{"compound": "monoclinic In3AsP2", "space_group": "No. 9", "method": "G0W0 with spin-orbit coupling", "calculated energy band gap [eV]": 0.99}